DFT results

At the HSE06 level, Mg₃SiO (space group Pm-3m) shows a density of 2.65 g/cm³ and a decomposition energy (negative if stable) of 193 meV/atom.
According to r2SCAN+rVV10, LiInPo₂ (space group I-42d) has a density of 6.31 g/cm³, a decomposition energy (negative if stable) of -2 meV/atom and an energy of cohesion of 2.82 eV/atom.
At the r2SCAN level, lanthanum cobalt germanide (LaCoGe₂) (space group Cmcm) shows a density of 7.42 g/cm³ and a density of states at the Fermi level of 0.51 per eV per atom.
According to r2SCAN+rVV10, rubidium barium mercury antimonide (Rb₂BaHgSb₂) (space group Pmc2₁) has a density of 5.44 g/cm³, a decomposition energy (negative if stable) of 14 meV/atom and an energy of cohesion of 2.44 eV/atom.
According to r2SCAN, B2 ScIr (space group Pm-3m) has a density of 11.89 g/cm³, a decomposition energy (negative if stable) of -122 meV/atom, an energy of cohesion of 6.70 eV/atom and a density of states at the Fermi level of 0.19 per eV per atom.
At the PBE level, the Lu-Ac-Cd compound LuAcCd₂ (space group Fm-3m) shows a density of 8.73 g/cm³, a decomposition energy (negative if stable) of 59 meV/atom, an energy of cohesion of 2.57 eV/atom and a density of states at the Fermi level of 1.08 per eV per atom.
At the r2SCAN+rVV10 level, CsZnP (space group P-6m2) shows a density of 4.59 g/cm³, a decomposition energy (negative if stable) of -82 meV/atom and an energy of cohesion of 2.56 eV/atom.
According to r2SCAN+rVV10, RaHI (space group P4/nmm) has a density of 6.36 g/cm³, a decomposition energy (negative if stable) of -52 meV/atom and an energy of cohesion of 3.22 eV/atom.
According to r2SCAN, DyBO₃ (space group P2₁2₁2₁) has a density of 6.30 g/cm³ and a decomposition energy (negative if stable) of 41 meV/atom. In the lab, DyBO3 (L-DyBO3 (vaterite-type, L-YBO3 structure)) shows a density of 6.68 g/cm³.
According to r2SCAN, Li3ScF6 (space group R3) (no spin) has a density of 2.91 g/cm³ and an energy of cohesion of 4.99 eV/atom.
At the r2SCAN level, sulvanite-type Cu₃NbTe₄ shows a density of 6.22 g/cm³, a decomposition energy (negative if stable) of -108 meV/atom and an energy of cohesion of 3.76 eV/atom.
According to r2SCAN+rVV10, SbSeI (space group Pnma) has a density of 5.35 g/cm³ and an energy of cohesion of 2.64 eV/atom. In experiments on it, the density is 5.8 g/cm³ (single crystal).
At the r2SCAN level, the Tc-Be compound TcBe₂ (space group P6₃/mmc) shows a density of 6.65 g/cm³, a decomposition energy (negative if stable) of -94 meV/atom, an energy of cohesion of 5.04 eV/atom and a density of states at the Fermi level of 0.39 per eV per atom.
At the r2SCAN level, orthorhombic Ba₂In₂O₅ shows a density of 6.33 g/cm³, a decomposition energy (negative if stable) of 1 meV/atom and an energy of cohesion of 4.88 eV/atom.
According to r2SCAN, strontium phosphide (Sr₃P₂) (space group P-3m1) has a density of 3.42 g/cm³ and an energy of cohesion of 3.68 eV/atom. Experimentally, Sr3P2 (phase not stated) has a density of 2.68 g/cm³.
At the r2SCAN level, sodium mercury tin fluoride (Na₃Hg₆Sn₄F₂₃) (space group Cm) shows a density of 5.56 g/cm³, a decomposition energy (negative if stable) of 39 meV/atom and an energy of cohesion of 3.41 eV/atom.
According to PBEsol, hafnium niobium nitride (HfNbN₂) (space group P6₃/mmc) has a density of 11.38 g/cm³ and a density of states at the Fermi level of 0.48 per eV per atom.
According to r2SCAN+rVV10, KClF (space group I4/mmm) has a density of 2.44 g/cm³, a decomposition energy (negative if stable) of -23 meV/atom and an energy of cohesion of 3.12 eV/atom.
According to r2SCAN, ZrSeS (space group P3m1) has a density of 4.40 g/cm³, a decomposition energy (negative if stable) of 0 meV/atom and an energy of cohesion of 5.41 eV/atom.
At the r2SCAN+rVV10 level, NaSn₂SbS₄ (space group Cm) shows a density of 4.27 g/cm³, a decomposition energy (negative if stable) of 35 meV/atom and an energy of cohesion of 3.53 eV/atom.
At the r2SCAN level, stillwellite-type SrBPO₅ shows a density of 3.75 g/cm³, a decomposition energy (negative if stable) of -25 meV/atom and an energy of cohesion of 6.10 eV/atom. Experimentally, it has a density of 3.699 g/cm³ (trigonal, X-ray density).
According to r2SCAN, Mo₃Re₃Si₂B (space group P-62m) has a density of 12.70 g/cm³, a decomposition energy (negative if stable) of 71 meV/atom, an energy of cohesion of 6.37 eV/atom and a density of states at the Fermi level of 0.87 per eV per atom.
According to r2SCAN, Rb₂SrSb₂O₇ (space group I4/mmm) has a density of 5.71 g/cm³, a decomposition energy (negative if stable) of 9 meV/atom and an energy of cohesion of 4.34 eV/atom.
At the r2SCAN level, Ba2TiMoO6 (space group Fm-3m) shows a density of 6.56 g/cm³, an energy of cohesion of 6.16 eV/atom and a density of states at the Fermi level of 0.254 per eV per atom.
According to r2SCAN+rVV10, Pb₂InSe₂Br (space group P3m1) has a density of 6.88 g/cm³, a decomposition energy (negative if stable) of 47 meV/atom and an energy of cohesion of 3.28 eV/atom.
At the r2SCAN level, vanadium molybdenum phosphide (VMoP₂) (space group P-6m2) shows a density of 6.26 g/cm³, a decomposition energy (negative if stable) of 24 meV/atom, an energy of cohesion of 5.06 eV/atom and a density of states at the Fermi level of 0.60 per eV per atom.
At the r2SCAN level, the Sr-Au-Sn compound SrAuSn₃ (space group I4mm) shows a density of 7.66 g/cm³, a decomposition energy (negative if stable) of 46 meV/atom, an energy of cohesion of 3.44 eV/atom and a density of states at the Fermi level of 0.27 per eV per atom.
At the PBEsol level, the Pd-Zn-Al compound Pd₄ZnAl₃ (space group R-3m) shows a density of 8.49 g/cm³ and a density of states at the Fermi level of 0.35 per eV per atom.
At the r2SCAN+rVV10 level, Cs₆O₂Te (space group P31m) shows a density of 4.30 g/cm³ and an energy of cohesion of 2.63 eV/atom.
According to r2SCAN+rVV10, cesium lithium molybdenum selenide (CsLiMoSe₄) (space group I-4) has a density of 4.30 g/cm³ and an energy of cohesion of 3.66 eV/atom.
At the r2SCAN level, AcNi2As2 (space group I4/mmm) shows a density of 8.78 g/cm³, a decomposition energy (negative if stable) of 38 meV/atom, an energy of cohesion of 4.56 eV/atom and a density of states at the Fermi level of 0.61 per eV per atom.
According to r2SCAN+rVV10, KAuPo₂ (space group P4/mbm) has a density of 7.87 g/cm³, a decomposition energy (negative if stable) of 42 meV/atom and an energy of cohesion of 2.84 eV/atom.